Calculated properties

When SnGeSi2O8 in P3, No. 143 is calculated with DFT (r2SCAN), the hole conductivity effective mass (directional harmonic mean) is 2.545 mₑ.
When Bi2S2ICl in P3m1, No. 156 is calculated with DFT (LDA), the hole conductivity effective mass (directional harmonic mean) is 1.667 mₑ.
When Ag5FBr4 in I4/mmm is calculated with DFT (r2SCAN) (remark: doubtful), the hole conductivity effective mass (directional harmonic mean) is 2.367 mₑ.
When Ca2ScSbO6 in P4/mmm is calculated with MS2 (remark: doubtful), the hole conductivity effective mass (directional harmonic mean) is 1.366 mₑ.
When C16H11ITe in P1, No. 1 is calculated with rVV10 (remark: doubtful), the hole conductivity effective mass (directional harmonic mean) is 3.579 mₑ.
When lithium barium orthosilicate in I-42m, No. 121 is calculated with DFT (r2SCAN) (remark: doubtful), the hole conductivity effective mass (directional harmonic mean) is 1.247 mₑ.
We ran DFT (r2SCAN) on Rb2Pt4SeS5 in Cm, No. 8 (remark: doubtful: two programs disagree under PBEsol) and found that its hole conductivity effective mass (directional harmonic mean) is 1.273 mₑ.
When BeGa2Te4 in I-4, No. 82 ((001) biaxial strain, ε = -1%) is calculated with DFT-PBEsol, the hole conductivity effective mass (directional harmonic mean) is 0.212 mₑ, the E_strained − E_unstrained is 1.445 meV atom⁻¹ and the mean in-plane stress (negative in compression) is -0.747 GPa.
We ran HSE06+D3 on C4F6 in R-3m, No. 166 (pressurized to 1.5 GPa) (remark: doubtful) and found that its hole conductivity effective mass (directional harmonic mean) is 7.912 mₑ.
We ran DFT-PBEsol on MoWN4 in P-6m2, No. 187 ((11-20) biaxial strain, ε = +3%) and found that its hole conductivity effective mass (directional harmonic mean) is 0.428 mₑ, its E_strained − E_unstrained is 43.19 meV atom⁻¹ and its mean in-plane stress (negative in compression) is 23.91 GPa.
When BaVF6 in R-3m, No. 166 is calculated with DFT (r2SCAN) (remark: doubtful), the hole conductivity effective mass (directional harmonic mean) is 8.325 mₑ.
When NaCuGa2Te4 in I-42m, No. 121 is calculated with DFT (r2SCAN) (remark: doubtful: the gap is so narrow that the bands may be inverted), the hole conductivity effective mass (directional harmonic mean) is 0.177 mₑ.
We ran DFT-PBEsol on In6WO12 in R-3, No. 148 (+1.8% shear deformation between [1-100] and [0001]) and found that its hole conductivity effective mass (directional harmonic mean) is 3.470 mₑ, its E_strained − E_unstrained is 0.942 meV atom⁻¹ and its shearing stress is 1.367 GPa.
We ran DFT-PBEsol on tetragonal perovskite strontium hafnate ([110] axis strained uniaxially by +0.75%) (remark: doubtful) and found that its hole conductivity effective mass (directional harmonic mean) is 2.353 mₑ.
When MgHgZnTe3 in Imm2, No. 44 (+5.4% shear deformation between [010] and [001]) is calculated with DFT (r2SCAN), the hole conductivity effective mass (directional harmonic mean) is 0.254 mₑ, the E_strained − E_unstrained is 6.423 meV atom⁻¹ and the shearing stress is 1.176 GPa.
We ran rev-vdW-DF2 on TiO2 in P6222 (remark: doubtful) and found that its hole conductivity effective mass (directional harmonic mean) is 1.662 mₑ. Measurements on TiO2 (anatase, I41/amd) find a hole mass of 0.8 m_e (298 K).
We ran TPSS on NaCu2InTiSe4 in P-42m, No. 111 (in the unit cell of Cu2AgInTiSe4) (remark: doubtful) and found that its hole conductivity effective mass (directional harmonic mean) is 1.550 mₑ.
When C26H16O2 in P21/c, No. 14 is calculated with r2SCAN+D3(BJ)-ATM, the hole conductivity effective mass (directional harmonic mean) is 1.988 mₑ.
We ran DFT (r2SCAN) on Mg3Hg2SeTe4 in R3m (+2% biaxial strain in the (0001) plane) and found that its hole conductivity effective mass (directional harmonic mean) is 0.206 mₑ, its E_strained − E_unstrained is 6.032 meV atom⁻¹ and its mean in-plane stress (negative in compression) is 1.451 GPa.
We ran DFT-PBEsol on NaLiInGaS4 in P1, No. 1 (remark: doubtful) and found that its hole conductivity effective mass (directional harmonic mean) is 1.384 mₑ.
When AuAlTiSe4 in I-4, No. 82 is calculated with DFT-PBEsol, the hole conductivity effective mass (directional harmonic mean) is 0.618 mₑ and the median photon energy hν for optical transitions is 2.657 eV.
When AgGa3As2Te2 in P-4m2, No. 115 is calculated with DFT (r2SCAN) (remark: doubtful: the gap is so narrow that the bands may be inverted), the hole conductivity effective mass (directional harmonic mean) is 0.087 mₑ.
We ran TPSS on Ag2SiSeTe2 in Cmc21, No. 36 ((100) biaxial strain, ε = +1.6%) (remark: doubtful: the gap is so narrow that the bands may be inverted) and found that its hole conductivity effective mass (directional harmonic mean) is 0.609 mₑ.
We ran DFT-PBEsol on Cd3ZnSe4 in R3m, No. 160 and found that its hole conductivity effective mass (directional harmonic mean) is 0.153 mₑ, its G_VRH is 17.28 GPa, its polycrystalline Young's modulus (Hill) is 46.86 GPa, its stiffness matrix element C11 is 79.95 GPa and its stiffness matrix element C12 is 40.88 GPa.